Calculated properties

TaPt in Cmcm, No. 63 was studied in EAM (force field), where its volume equals 17.0 A^3/atom.
Within GGA-PBEsol, Ir$_{2}$PtNi in I$\bar{4}$m2, No. 119 (under biaxial strain of +1.5% in the (001) plane) is found to have a volume of 13.6 A^3/atom.
Within GGA-PBEsol, Ca$_{3}$Mg$_{3}$Ge$_{2}$O$_{2}$ in Fmm2, No. 42 is found to have a volume of 17.7 A^3/atom.
Hf$_{3}$Mo in Immm, No. 71 was studied in AM05, where its volume equals 19.6 A^3/atom.